According to DFT-r2SCAN, tetragonal MgTi$_2$Au (space group P4$_2$/mmc) has a ρ of 7.71 g/cm3, a formation energy with respect to competing phases of 110 meV atom⁻¹, an atomisation energy per atom of 3.92 eV atom⁻¹ and a D(E$_F$) of 0.84 per eV per atom.
At the r²SCAN+rVV10 level, triclinic Ca$_3$IrO$_5$ (space group P-1) shows a magnetization M of 0.0 μB per atom.
According to DFT-r2SCAN, WN2 (space group P63/mmc) has a shear modulus G of 241 GPa and a Young's modulus of elasticity of 595 GPa.
According to DFT-r2SCAN, a (1 2 0) slab of orthorhombic cobalt diselenide (space group Pnnm) has a work function of 5.3 eV.
According to HSE06, on LAK's cells, Ba2Mg3ZnP4 (space group P-3m1) has a HSE06 band gap volume deformation potential of 0.57 eV and a HSE06 gap pressure coefficient ∂E$_g$/∂p of -9.8 meV per GPa.
According to DFT-r2SCAN, LiTiO2 (space group Pmc21) has an atomic volume of 9 Å³/atom.
At the DFT-r2SCAN level, monoclinic Ca$_2$RhSi (space group P2$_1$/m) shows a ρ of 3.51 g/cm3, a formation energy with respect to competing phases of 121 meV atom⁻¹, an atomisation energy per atom of 4.15 eV atom⁻¹ and a D(E$_F$) of 0.31 per eV per atom.
At the r²SCAN+rVV10 level, monoclinic TeSO (space group P2$_1$) shows a formation enthalpy of -0.5 eV atom⁻¹.
At the r²SCAN+rVV10 level, monoclinic MgSb$_2$S$_4$ (space group C2/m) shows an atomic volume of 24 Å³/atom.
According to DFT-r2SCAN, monoclinic Y$_2$Ti$_2$Si$_3$ (space group C2/c) has an atomic volume of 19 Å³/atom.
At the DFT-r2SCAN level, rhombohedral Zn$_3$InN$_3$ (space group R3m) shows a calculated electronic band gap of 0.0 eV.
According to DFT-r2SCAN, orthorhombic Ti$_3$MoN$_5$ (space group Amm2) has a magnetization M of 0.0 μB per atom.
According to DFT-r2SCAN, the (120) surface of SrV4N4 (space group I4/m) has a surface energy γ of 1.5 J/m².
At the PBEsol+DMFT at 600 K with a fixed double counting, paramagnetic level, orthorhombic Fe$_2$B$_7$ (space group Pbam) shows a DMFT spectral gap in the paramagnetic state of 0.0 eV, a correlation-induced mass enhancement calculated with DMFT of 1.51, a Sommerfeld constant per formula unit calculated within DMFT of 18.6 mJ/(mol K²), a largest equal-time local moment along one axis in DMFT of 1.74 μ_B and a largest persistent on-site moment along one axis in the paramagnetic DMFT solution of 0.41 μ_B.
According to DFT-r2SCAN, monoclinic Al$_3$OF$_7$ (space group C2) has a formation enthalpy of -3.7 eV atom⁻¹.
At the r²SCAN+DMFT at 600 K with J = 0.68 eV and a fixed double counting level, cubic Mn$_3$Fe$_2$SiC (space group Fd-3m) (j: 0.68, double counting: fixed, bands: r2scan, kelvin: 600) shows a percentage of magnetic-ion-derived states at the poorer edge of the DMFT gap E$_g$, reported as 0 if E$_g$ is zero or set by a wide band of 0.00 %.
At the DFT-r2SCAN level, cubic CsFeSiO$_4$ (space group F-43m) shows an atomic volume of 18 Å³/atom.
At the DFT-HSE06 level, Ga1 Mn2 N6 Y1 Zr2 (space group Cm, #8) shows a formation enthalpy of -1.1 eV atom⁻¹.
According to DFT-r2SCAN, triclinic Y$_2$CoVN$_4$ (space group P-1) has a ρ of 5.79 g/cm3, a formation energy with respect to competing phases of 72 meV atom⁻¹, an atomisation energy per atom of 5.86 eV atom⁻¹ and a D(E$_F$) of 0.12 per eV per atom.
According to r²SCAN+rVV10, monoclinic BiRuO$_4$ (space group P2$_1$) has a calculated electronic band gap of 0.1 eV.
According to DFT-r2SCAN, rhombohedral YAu$_3$O$_3$ (space group R-3c) has a magnetization M of 0.0 μB per atom.
At the DFT-r2SCAN level, cubic LaTm$_3$Se$_3$S$_3$ (space group I2$_1$3) shows a formation enthalpy of -2.3 eV atom⁻¹.
According to r²SCAN+U, monoclinic Mn$_2$O(PO$_4$) (space group P2$_1$/c) has a magnetization M of 0.5 μB per atom.
According to DFT-PBEsol, TiTa2W2B4C3 (space group P-6m2) has a formation enthalpy of -0.6 eV atom⁻¹.
According to DFT-r2SCAN, cubic VPd$_6$Sb (space group Fm-3m) has a highest magnetic moment on any atom of 2.08 μ_B, a magnetization of 0.00 T, an absolute DOS spin polarization at E$_F$ of 0.00 % and an energetic preference for ferromagnetism over the lowest-lying alternative ordering of -17 meV per magnetic atom.
According to DFT-HSE06, monoclinic Ru$_2$O$_5$ (space group C2/c) has a calculated electronic band gap of 1.1 eV.
At the DFT-r2SCAN level, a (1 0 1) slab of tetragonal Fe$_7$Ge (space group I4/mmm) shows a work function of 4.3 eV.
At the r²SCAN+U level, a (1 0 0) slab of orthorhombic ZnMn$_3$O$_4$ (space group Pmm2) shows a surface energy γ of 1.2 J/m².
According to r²SCAN+U, Ca4TiO5 (space group C2/m) has a magnetization M of 0.0 μB per atom.
According to DFT-r2SCAN, MnCuP (space group P-62m) has a formation enthalpy of -0.4 eV atom⁻¹.
According to r²SCAN+rVV10, orthorhombic MgCr$_2$ZrTe$_5$ (space group Pmn2$_1$) has a formation enthalpy of -0.7 eV atom⁻¹.
At the DFT-PBEsol level, the (01-14) surface of Cr2Ru3Al (space group P-3m1) shows a surface energy γ of 2.9 J/m².